| formula | system | method | remark | result |
|---|---|---|---|---|
| Mn single atom on a free-standing 1H-TaS2 monolayer with a single O-for-S substitution in the top S layer | - | rev-vdW-DF2 | the same calculation in r2SCAN+rVV10 missed its lab check | E_sheet + E_free atom − E_sheet+atom at the most stable site 3.70 eV; ΔE_TS for atom permeation, referenced to the gas-phase atom -0.90 eV; energy at the most stable site relative to bulk Mn 0.24 eV; E_f of the penetration transition state (μ_Mn = bulk Mn) 3.04 eV; energy at the global minimum site vs. adatom on the pristine sheet -0.08 eV; saddle-point energy for permeation through the sheet, relative to an adatom on the pristine sheet 2.72 eV |
| clean W(110) surface | surface W atom (bonded to 10 W, and to N of the adsorbate; 0.1 Å above the adsorbate-free surface's top heavy atom; one of 2 alike) beside intact adsorbed SiMe2(NMe2)2, at a coverage of 0.88/nm² | r2SCAN ΔSCF on r2SCAN+rVV10 geometries | its lab check passed, but had no case like this; at best metastable, as a reacted form is lower | W 4f7/2 binding energy (referenced to the Fermi level, calibrated to one measured line) 31.26 eV; XPS chemical shift of W 4f7/2 from the substrate component -0.13 eV; initial-state component of the W 4f7/2 binding energy shift with respect to the substrate line 0.06 eV; relaxation contribution to the W 4f7/2 chemical shift with respect to the substrate peak -0.19 eV |
| gaseous BF2Cl⁺ | doublet, cation of: chlorodifluoroborane | ωB97X-D3(BJ) | - | Hirshfeld charge of the boron atom 0.51 e; Hirshfeld charge on each F atom -0.04 e; Hirshfeld charge of the chlorine atom 0.57 e; integrated spin density on the B atom (Hirshfeld partitioning) 0.02; spin population (Hirshfeld) of each fluorine atom 0.01; integrated spin density on the Cl atom (Hirshfeld partitioning) 0.95 |
| O on Sb's site in free-standing monolayer antimonene (buckled honeycomb) | - | dielectric-dependent range-separated hybrid r2SCAN | - | stable defect charge q (E_F = midgap) 0.00 e; highest stable charge state 1 e; most negative thermodynamically stable charge -1 e |